DFT results

Calculations on a Co<sub>Sn</sub> center in rock-salt tin monoselenide (Co doping level: 3.7%) with PBEsol+DMFT yield a largest long-lived d-shell local moment in the paramagnetic state of 1.820 Bohr magnetons and a max. instantaneous d moment of 1.902 Bohr magnetons.